crystal, theory, remark, thermochemical threshold energy at 0 K [eV]
gas-phase dissociative ionization e⁻ + Si(SiMe3)Cl2 → Si(SiMe3)Cl + Cl⁺ + 2 e⁻, B2GP-PLYP-D3(BJ)//ωB97X-D3(BJ), not checked against measurements, 16.65